| Crystal | Case | Theory | Remark | Result |
|---|---|---|---|---|
| gallium(III) nitride | Li–H defect pair (Li_{Ga}–H_{i}), charge 0, spin 1/2, about Cs symmetry, nucleus: Ga with 4 N at 1.92 to 1.94 Å, 1.94 Å from the atom with the most spin, mean of 2 alike | r²SCAN on HSE06 geometries | - | nuclear quadrupole coupling constant (NQCC) of gallium-69 11.4 MHz; atomic spin population (Voronoi partitioning) -0.007 electrons |
| Ta substituting for W in an isolated 2H-WSe2 monolayer biaxially stretched by 4% | - | HSE06 | the spin is unsure; such sites, shapes and spins missed their lab check | total magnetic moment (spin only) in charge state +1 2 μ_B |
| amorphous In-Ga-Zn oxide (In:Ga:Zn = 1:3:6) | In atom (neighbours O at 2.06, 2.12, 2.14, 2.21 and 2.28 Å; nearest metal Ga at 3.01 Å; 2.59 Å from the defect) at an O vacancy holding one H (charge 0; as H on metal; the missing O was bonded to 3 In and 1 Zn; nearest metals Zn at 2.3 Å, In at 2.3 Å, In at 2.3 Å, In at 2.6 Å and In at 3.0 Å) | r2SCAN | not checked against measurements; a learned potential made the glass; it may ionize in a larger cell; this method's Ga and In couplings were 30 to 70% too small in two measured radicals; the isotropic part lacks core polarization; this form is never the stable one in HSE06 | ¹¹⁵In Fermi contact hyperfine coupling 422 MHz; principal hyperfine parameter Aii of ¹¹⁵In (smallest in magnitude) 416 MHz; principal value of A(¹¹⁵In) with the second-largest magnitude 418 MHz; principal hyperfine parameter Aii of ¹¹⁵In (largest in magnitude) 430 MHz |
| O-vacancy–H complex near the interface of HfO2 on SiO2 on Si(001) (model 2) | 1.0 Å from the upper (001) face of Si, interface 1, into amorphous SiO2 | HSE06 | one site in one model | net spin moment, q = 0 1 μ_B; shortest bond length of the H atom, to Si, charge state 0 1.465 Å; q_IAO(H), charge state 0 -0.20 e; largest atomic Hirshfeld spin population, on Si, charge state 0 0.51 μ_B |